Simulation summary

| Crystal | Space group | Case | Method | Remark | Result |
|---|---|---|---|---|---|
| monoclinic ZrSnSe₂Te₂ | #6 | - | r2SCAN | - | density of states N(E) averaged over approximately E_F ± 0.2 eV 0.248 states/eV per atom |
| tetragonal CaBeZnGe₂ | #129 | - | LDA | - | density of states N(E) averaged over approximately E_F ± 0.2 eV 0.178 states/eV per atom |
| AlB2-type ZrB2 | P6/mmm | - | LDA | - | density of states N(E) averaged over approximately E_F ± 0.2 eV 0.101 states/eV per atom |
| tetragonal MoFeGa(100) surface | #107 | slab thickness = 4.3 Å | PBEsol | doubtful | density of states N(E) averaged over approximately E_F ± 0.2 eV 1.363 states/eV per atom |
| breithauptite (NiSb) | P63/mmc | (10-10) surface, 13.7 Å film | LDA | - | density of states N(E) averaged over approximately E_F ± 0.2 eV 0.598 states/eV per atom |
| omega-phase Zr(0001) surface | - | slab thickness = 14.5 Å | PBEsol | - | density of states N(E) averaged over approximately E_F ± 0.2 eV 1.202 states/eV per atom |
| rock-salt TiN | Fm-3m | (001) surface, 10.6 Å film | rev-vdW-DF2 | - | density of states N(E) averaged over approximately E_F ± 0.2 eV 0.427 states/eV per atom |
| Au₂Ag | - | (0001) film, parent-cubic {111} orientation, thickness of about 14 Å, with replacement of the outermost gold by lithium | LDA | - | density of states N(E) averaged over approximately E_F ± 0.2 eV 0.358 states/eV per atom |
| trigonal Ge₂SiC | #156 | - | PBE | - | density of states N(E) averaged over approximately E_F ± 0.2 eV 0.201 states/eV per atom |
| tetragonal CrAu₄(110) surface | #87 | slab thickness = 4.6 Å | PBE | - | density of states N(E) averaged over approximately E_F ± 0.2 eV 0.536 states/eV per atom; spin polarization near the Fermi level 47.29 %; largest local spin magnetic moment μ_spin 3.404 Bohr magnetons |
| rock-salt HfN(110) surface | - | slab thickness = 9.5 Å | PBE | - | density of states N(E) averaged over approximately E_F ± 0.2 eV 0.435 states/eV per atom |
| Cr | - | (001) film, about 10 Å thick, with Mn for the outermost Cr | PBEsol | doubtful | density of states N(E) averaged over approximately E_F ± 0.2 eV 0.572 states/eV per atom; spin polarization near the Fermi level 5.66 %; largest local spin magnetic moment μ_spin 3.334 Bohr magnetons |
| monoclinic SnIn(010) surface | #12 | slab thickness = 6.7 Å | r2SCAN | doubtful | density of states N(E) averaged over approximately E_F ± 0.2 eV 0.437 states/eV per atom |
| rhombohedral CuAl₃(010) surface | #166 | slab thickness = 5.6 Å | PBE | doubtful | density of states N(E) averaged over approximately E_F ± 0.2 eV 0.375 states/eV per atom |
| IrCo2 | Immm | (100) surface, 3.9 Å film | PW91 | doubtful | density of states N(E) averaged over approximately E_F ± 0.2 eV 2.426 states/eV per atom |
| trigonal NbMo₂(0001) surface | #164 | slab thickness = 8.4 Å | rVV10 | - | density of states N(E) averaged over approximately E_F ± 0.2 eV 0.992 states/eV per atom |
| tetragonal LaRhSi₃ | #107 | - | PBEsol | - | density of states N(E) averaged over approximately E_F ± 0.2 eV 0.354 states/eV per atom |
| monoclinic PdNiSi₂(001) surface | #11 | slab thickness = 5.8 Å | PBEsol | - | density of states N(E) averaged over approximately E_F ± 0.2 eV 0.510 states/eV per atom |
| InSb | Pmmn | (010) surface, 12.2 Å film | WC | - | density of states N(E) averaged over approximately E_F ± 0.2 eV 0.569 states/eV per atom |
| trigonal MnCu₂(0001) surface | #164 | slab thickness = 12.5 Å | r2SCAN | doubtful | density of states N(E) averaged over approximately E_F ± 0.2 eV 1.079 states/eV per atom |
| orthorhombic Hf₂Ta₃C₅ | #71 | - | r2SCAN | - | density of states N(E) averaged over approximately E_F ± 0.2 eV 0.282 states/eV per atom |
| monoclinic MgPb | #12 | - | r2SCAN+rVV10 | - | density of states N(E) averaged over approximately E_F ± 0.2 eV 0.421 states/eV per atom; mean carrier speed at the Fermi energy 9.702 10⁵ m/s |
| AlCu | P-6m2 | - | PBEsol | - | density of states N(E) averaged over approximately E_F ± 0.2 eV 0.240 states/eV per atom |
| trigonal Au₃In₂Ga₄ | #164 | - | PBEsol | - | density of states N(E) averaged over approximately E_F ± 0.2 eV 0.324 states/eV per atom |